Simulation summary

formula; space group; method; result; measured
tetragonal NbBe8Sn3Si4As16; I-4; r2SCAN; volume per atom 21 Å³ per atom; -
tetragonal Bi3O2Se3(001); I4/mmm; r2SCAN+rVV10; "ionization energy (IE) calculated with a semilocal XC functional 5.07 eV; electron affinity Eea calculated with a semilocal XC functional 4.48 eV"; -
rhombohedral In2(CN2)3(01-12); R-3c; r2SCAN+rVV10; IP 6.6 eV; -
CsNdCdTe3; Cmcm; HSE06+D3; "density 5.91 g/cm^3; decomposition energy (negative if stable) -10 meV atom⁻¹"; density = 5.596 g/cm³ (orthorhombic, calculated from X-ray cell)
tetragonal Cs2Te4O9; I-42d; LAK; volume per atom 21 Å³ per atom; -
tetragonal NbRh; P4/mmm; r2SCAN; ΔEf -0.5 eV atom⁻¹; -
1T-NiTe2; P-3m1; r2SCAN+rVV10; "density 7.66 g/cm^3; decomposition energy (negative if stable) -22 meV atom⁻¹; cohesive energy of the solid 3.52 eV atom⁻¹; density of states at the Fermi level 0.51 per eV per atom"; density = 7.74 g/cm³ (CdI2 type, powder, X-ray density)
D88 Zr5Si3(0001); -; r2SCAN+rVV10; surface energy γ 2.1 J/m^2; -
orthorhombic MoPt2Si3(120); Pmc21; r2SCAN; work function φ 4.7 eV; -
monoclinic Sc5Se6; C2/m; r2SCAN; ΔEf -1.9 eV atom⁻¹; -
orthorhombic La2NiSi; Amm2; r2SCAN; "density 6.26 g/cm^3; decomposition energy (negative if stable) 33 meV atom⁻¹; cohesive energy of the solid 4.86 eV atom⁻¹; density of states at the Fermi level 0.66 per eV per atom"; -
trigonal Ca5Ta4O15; P-3c1; r2SCAN; "self-trapped electron level depth 1.17 eV; electron self-trapping energy 0.35 eV; self-trapping energy of a metal- or metalloid-centered electron polaron 0.35 eV"; -